1. reaction of Ti(OH)₃Br with H₂O to form Ti(OH)₄ and HBr in the gas phase: ωB97X-D3(BJ) Ti-O distance (new bond, first product) 1.80 Å, MBO(Ti–O) for the new bond in the first product 1.05, Hirshfeld partial charge on the Ti atom of the first product 0.70 e, length of the new hydrogen–bromine bond in the second reaction product 1.42 Å, H-Br Mayer BO (bond formed, product 2) 0.99
2. second activated complex formed as HF splits the titanium–oxygen bond of Ti(OH)₃-OTi(OH)₃ (a cluster mimicking TiO₂) in aqueous solution, 6 further explicit waters, etchant at 1 mol/L, a path on which the metal first binds the new group; at this point: Ti-O breaks: B3LYP-D4/C-PCM d(Ti–O) for the bond to the leaving group 2.984 Å, imag. freq. (abs. value) 44 cm⁻¹